Calculated properties

[GGA-PBEsol] PbCl2, sheet: hole mass (harmonic mean over directions) = 1.830 m_e, mean in-plane Young's modulus of the sheet = 15.84 N/m
[PBE0] B1 lithium chloride, at a pressure of 3 GPa: calculated band gap = 9.03 eV [experiment: LiCl (NaCl structure, Fm-3m) at ambient pressure: band gap = 9.3 eV]